First-principles data

According to PBEsol, anatase-phase TiO2 (biaxially strained (101) film, ε = -0.5%, space group C2/m) (remark: not checked against measurements) has a deformation energy vs. the unstressed lattice of 1.5 meV per formula unit and an average in-plane stress (tensile positive) of -1.4 GPa.